Simulation summary

compound; symmetry; case; method; average volume per atom [Å^3/atom]
Pd5PtAg2; P2/m; -; PET-OMAD-S (machine-learned potential); 15.0
SnSi₃; No. 115; at 0.5 GPa; GFN1-xTB (tight binding); 23.9